With r2SCAN meta-GGA, we obtain for Zn substituting for Ni at the Σ3 (112)[1-10] symmetric tilt grain boundary in CsCl-type NiAl (4.98 solute atoms per nm²) a shortest Zn-Ni distance of 2.44 Å, a shortest Zn-Al distance of 2.47 Å, a Bader charge of the Zn solute of -0.75 e and an expansion normal to the boundary, relative to the clean one of 0.14 Å.